Simulation summary

1. stannite-type CZGeS: HSE theoretical smallest direct band-gap energy E_g,dir 1.64 eV [experiment: band gap 2.25 eV (stannite, 300 K, direct)]
2. NaReO4 in I41/a: HSE theoretical smallest direct band-gap energy E_g,dir 5.14 eV
3. ZnBeTe2 in P-4m2: HSE theoretical smallest direct band-gap energy E_g,dir 2.79 eV
4. KPO2F2 in Pnma: HSE theoretical smallest direct band-gap energy E_g,dir 7.42 eV
5. Mg2CdTeSe2 in Cmc21: HSEsol theoretical smallest direct band-gap energy E_g,dir 2.74 eV, theoretical electronic band gap E_g with SOC included 2.55 eV, ρ_calc 4.33 g/cc, E_compound − E_competing phases 60 meV/atom
6. K3YF6 in P21/c: HSE theoretical smallest direct band-gap energy E_g,dir 8.97 eV
7. Na3ScBr6 in P-31c: HSE theoretical smallest direct band-gap energy E_g,dir 4.82 eV, theoretical electronic band gap E_g with SOC included 4.66 eV
8. Y4Zr3O12 in P1, no spin: r²SCAN theoretical smallest direct band-gap energy E_g,dir 4.78 eV
9. GeI3 in R-3: HSE theoretical smallest direct band-gap energy E_g,dir 2.78 eV
10. HgZnSeS in R3m: HSE theoretical smallest direct band-gap energy E_g,dir 1.23 eV
11. KBaP in P-62m: HSE theoretical smallest direct band-gap energy E_g,dir 1.32 eV
12. RbCaAs in P4/nmm: HSE theoretical smallest direct band-gap energy E_g,dir 2.32 eV
13. Na4AgCl5 in Immm: HSE theoretical smallest direct band-gap energy E_g,dir 4.73 eV, theoretical electronic band gap E_g with SOC included 4.26 eV
14. BaSrDyBiO6 in F-43m: HSE (remark: 4f levels left out) theoretical smallest direct band-gap energy E_g,dir 3.85 eV, theoretical electronic band gap E_g with SOC included 3.87 eV
15. Sr2La2MgMnO8 in Pmm2: HSE theoretical smallest direct band-gap energy E_g,dir 3.80 eV
16. BaAlF5 (barium aluminum pentafluoride) in P2_12_12_1: HSE theoretical smallest direct band-gap energy E_g,dir 10.01 eV, theoretical electronic band gap E_g with SOC included 10.01 eV